Computed values

## the reaction Mo((CH3)3CN)* → Mo(CH3C(CH2)(CH3)N)* + H* on Si-terminated hexagonal MoSi2(10-11)
harmonic transition-state theory on RPBE//rev-vdW-DF2 results
log10(k1/s⁻¹), forward step, T = 200 °C: -7.9
log10(k1/s⁻¹), forward step, T = 300 °C: -4.4
log10(k1/s⁻¹), forward step, T = 400 °C: -1.9
log10 kb (s⁻¹ per site, unit coverages) at 300 °C: -4.9

## Co(PF3)2* → Co(PF3)* + PF3* on Co/Si-terminated CoSi(100)
harmonic transition-state theory on RPBE//rev-vdW-DF2 results
remark: a bond is so stretched that an adsorbate may be little more than its pieces; no saddle, as the path falls straight to the products
log10(k1/s⁻¹), forward step, T = 200 °C: 12.7
log10(k1/s⁻¹), forward step, T = 300 °C: 12.6
log10(k1/s⁻¹), forward step, T = 400 °C: 12.6

## the reaction Al(CH3)3* → Al(CH3)2* + CH3* on Al-terminated RuAl(100) precovered with 2.8 CH3 per nm², 1.07 nm² cell
harmonic transition-state theory on RPBE//rev-vdW-DF2 results
remark: may be too fast, as any rise to the separated fragments isn't counted
log10(k1/s⁻¹), forward step, T = 200 °C: 3.6
log10(k1/s⁻¹), forward step, T = 300 °C: 5.3
log10(k1/s⁻¹), forward step, T = 400 °C: 6.5
log10 of the reactive uptake coefficient at 300 °C, excluding site blocking by the layer: -10.8

## reaction Ru(PhEt)(chd)* + O* → Ru(cyclo[C(CHCH3)CHCHCHCHCH])(chd)* + OH* on Ru(10-11), PhEt: ethylbenzene, chd: 1,3-cyclohexadiene
harmonic transition-state theory on RPBE//rev-vdW-DF2 results
base-10 logarithm of the per-site forward rate constant in s⁻¹ at 200 °C and unit coverages: -3.9
base-10 logarithm of the per-site forward rate constant in s⁻¹ at 300 °C and unit coverages: -0.9
base-10 logarithm of the per-site forward rate constant in s⁻¹ at 400 °C and unit coverages: 1.2
log10 kb (s⁻¹ per site, unit coverages) at 300 °C: -13.6

## SiH3I(ads) → SiH3(ads) + I(ads) on Si-terminated NiSi2(111)
harmonic transition-state theory on r2SCAN+rVV10//rev-vdW-DF2 results
remark: the same calculation in rev-vdW-DF2 missed its lab check on barriers
log10(k1/s⁻¹), forward step, T = 200 °C: 8.4
log10(k1/s⁻¹), forward step, T = 300 °C: 9.0
log10(k1/s⁻¹), forward step, T = 400 °C: 9.4
log10 kb (s⁻¹ per site, unit coverages) at 300 °C: -1.3
log10 of the reaction probability per gas-surface collision at 300 °C: -3.6

## the reaction NH2N* → NH2* + N* on Ir(211)
harmonic transition-state theory on rev-vdW-DF2 results
remark: this method missed its lab check on barriers
log10(k1/s⁻¹), forward step, T = 200 °C: 6.4
log10(k1/s⁻¹), forward step, T = 300 °C: 7.5
log10(k1/s⁻¹), forward step, T = 400 °C: 8.2
log10 kb (s⁻¹ per site, unit coverages) at 300 °C: -6.0

## bond scission of adsorbed MoO(CH3)Cl that gives MoO(CH3)* and Cl* on molybdenum (110)
harmonic transition-state theory on optB88-vdW//rev-vdW-DF2 results
remark: the same calculation in rev-vdW-DF2 missed its lab check on barriers
log10(k1/s⁻¹), forward step, T = 200 °C: 11.5
log10(k1/s⁻¹), forward step, T = 300 °C: 11.8
log10(k1/s⁻¹), forward step, T = 400 °C: 12.1
log10 kb (s⁻¹ per site, unit coverages) at 300 °C: 7.3

## the reaction OSiO* → SiO* + O* on Si-terminated Mo3Si(110)
harmonic transition-state theory on optB88-vdW//rev-vdW-DF2 results
remark: the same calculation in rev-vdW-DF2 missed its lab check on barriers
log10(k1/s⁻¹), forward step, T = 200 °C: 2.1
log10(k1/s⁻¹), forward step, T = 300 °C: 4.0
log10(k1/s⁻¹), forward step, T = 400 °C: 5.4
log10 kb (s⁻¹ per site, unit coverages) at 300 °C: 8.5